compound, symmetry, method, result
BaCaGaGeN, P2_1/m, r2SCAN meta-GGA, reflectance at 450 nm 40 %; reflectance at 550 nm 40 %; reflectance at 633 nm 36 %; reflectance at 650 nm 36 %
Ru3PtGa4, Pmmm, r2SCAN meta-GGA, (ρλ)_max (worst transport axis) 16.7 ×10⁻¹⁶ Ω m²